According to DFT (LDA), a (11-20)-oriented YKO2 surface (space group P63/mmc, No. 194) (3.4 Å film) has a computed E_gap of 2.55 eV.

According to DFT-HSE06, Ge substituting for Al in Sc2Cu4Ga3Al (space group P-4m2) (1 in 4) has a ΔE_sub of 0.18 eV.

At the DFT-r2SCAN level, a (110) film of HfPd2In (about 10 Å thick, with Al for the outermost In) shows a computed E_gap of 0.00 eV.

At the TASK level, the neutral H interstitial (H(i)) in Ti5C3P2 (space group R-3m, No. 166) (40-atom cell) shows an electronic DOS in a window of about ±0.4 eV centered on the Fermi energy of 0.325 states/eV per atom.